Calculated properties

crystal	case	method	remark	O 1s core-level shift relative to the perfect crystal [eV]
bixbyite diindium trioxide	complex of a Hf substitutional on In and an interstitial F atom, charge 0, on the In site with 6 O at 2.13 to 2.23 Å, atom: O with 1 Hf at 2.06 Å, 3 In at 2.08 to 2.62 Å and 1 F at 2.38 Å, 2.1 Å from the defect	PBEsol ΔSCF on r²SCAN geometries	such values missed their lab check	-0.38